formula	space group	system	theory	remark	work function [eV]
FePtPd2Ni2	C2	(100) surface, 8.7 Å film	r2SCAN	-	5.01
InPN₂	P3m1	2D sheet, layer number N = 1	PBE+D3(BJ)	doubtful	4.81
CoAgAs₄(010) surface	P2₁/c	6.0 Å thin film	PBEsol	-	4.76
HfSiS(100) surface	P4/nmm	5.3 Å thin film	WC	-	4.31
Ta₂WMoN₄(010) surface	Cm	7.6 Å thin film	r2SCAN	-	3.79
LiTa₂S₄	-	2D sheet	RPBE	doubtful	5.77
NiPt(100) surface	C2/m	8.7 Å thin film	PBEsol	-	5.39
TaWS₄	Cm	2D sheet, layer number N = 1	PBE+D3(BJ)	-	5.77
TiCoCuAl(110) surface	P4mm	5.9 Å thin film	r2SCAN+rVV10	-	4.38
Cd₂PCl	P3m1	2D sheet, 2-layer slab	r2SCAN+D3(BJ)	doubtful	4.52
MnCo₂Pd(110) surface	P4mm	7.8 Å thin film	r2SCAN	-	4.47
2H-LaBr₂	P6₃/mmc	2D sheet, layer number N = 1	PBE+D3(BJ)	-	4.04